monoclinic Ag1 Cl8 K4 Rb3 (space group C2/m) / DFT-HSE06 / computed band gap 4.80 eV
hexagonal Cs1 Gd1 Se1 Te1 (space group P63mc) / DFT-HSE06 / computed band gap 2.07 eV
orthorhombic Ag8 S6 V1 (space group Pmn21) / DFT-r2SCAN / computed band gap 0.00 eV
triclinic C10H18Cl3N2O5Tb (space group P-1) / r2SCAN+rVV10 (remark: 4f levels left out) / computed band gap 3.19 eV
rhombohedral Ca3 Hf3 N8 Ta1 (space group R-3m) / DFT-HSE06 / computed band gap 0.00 eV
Bi2MgZrO6 (space group R3) / DFT-HSE06 / computed band gap 4.27 eV
triclinic Ag2 Ba1 Se3 Sn1 Te1 (space group P1) / DFT-HSE06 / computed band gap 0.86 eV
tetragonal Co2 F6 Fe1 (space group P42/mnm) / DFT-HSE06 / computed band gap 3.54 eV
tetragonal Ce1 Eu1 O8 V2 (space group I-4m2) / DFT-HSE06 / computed band gap 0.18 eV
La3GaCrS7 (space group P63) / DFT-HSE06 / computed band gap 1.71 eV
K3MnO3Se (space group R3c) / DFT-HSE06 / computed band gap 2.97 eV
monoclinic O5 Pb2 U1 (space group C2/c) / DFT-HSE06 / computed band gap 3.11 eV
tetragonal Ag1 Cl4 Cu1 Tl2 (space group I-42m) / DFT-HSE06 / computed band gap 2.31 eV
hexagonal F1 O12 Sc3 Se4 (space group P63) / DFT-HSE06 / computed band gap 5.81 eV
orthorhombic F3 H2 Na1 (space group Pnma) / DFT-HSE06 / computed band gap 9.65 eV
YAlSe3 (space group Pm) / DFT-HSE06 / computed band gap 2.39 eV
triclinic K1 O8 (space group P1) / DFT-HSE06 / computed band gap 0.84 eV
trigonal Cr2 O8 Pb1 Sr1 (space group P-3m1) / DFT-HSE06 / computed band gap 3.47 eV
CsCl-type TmAu (space group Pm-3m) / DFT-r2SCAN (remark: 4f levels left out) / computed band gap 0.00 eV
Ba2PuO5 (space group C2/c) / DFT-r2SCAN / computed band gap 0.91 eV
monoclinic Bi1 S4 Ta1 (space group C2/m) / DFT-HSE06 / computed band gap 0.00 eV
orthorhombic Ge6 Hf2 Nb1 (space group C222) / DFT-r2SCAN / computed band gap 0.00 eV
trigonal F6 Ge1 In2 (space group P-3m1) / DFT-r2SCAN / computed band gap 3.90 eV
hexagonal Pd2 Pt1 Sn3 Y3 (space group P-62m) / DFT-r2SCAN / computed band gap 0.00 eV
C20H24Cl4N2O4Pd (space group P-1) / r2SCAN+rVV10 / computed band gap 2.06 eV
Ba2ThPoO6 (space group R-3) / DFT-HSE06 / computed band gap 4.03 eV
monoclinic Cl6 Co2 Pb1 (space group C2/m) / DFT-HSE06 / computed band gap 3.90 eV
triclinic Br2 Ca1 H2 (space group P-1) / DFT-r2SCAN / computed band gap 5.25 eV
rhombohedral Ba1 F6 Ru1 (space group R-3m) / DFT-HSE06 / computed band gap 2.49 eV
Rb2KVH6 (space group Fm-3m) / DFT-HSE06 / computed band gap 3.16 eV
monoclinic Br8 Cs2 Mn3 (space group C2/m) / DFT-HSE06 / computed band gap 4.34 eV
orthorhombic Ba2 N3 V1 (space group Cmce) / DFT-HSE06 / computed band gap 2.40 eV